NaHg2 (10-10) surface (No. 191), 13.5 Å thin film
functional: PW91
remark: doubtful: it includes the strain energy of another functional's geometry
E_surf: 0.39 J m⁻²

TiNbGe2 (100) surface (No. 65), 5.4 Å thin film
functional: DFT-LDA
remark: doubtful: it includes the strain energy of another functional's geometry
E_surf: 2.14 J m⁻²

RuRh (C2/m), (001) surface, 4.6 Å film
functional: PET-MAD-S 1.6 (machine-learned potential)
E_surf: 2.70 J m⁻²

LiSiNO (100) surface (No. 29), 10.4 Å thin film
functional: DFT (PBEsol)
E_surf: 1.67 J m⁻²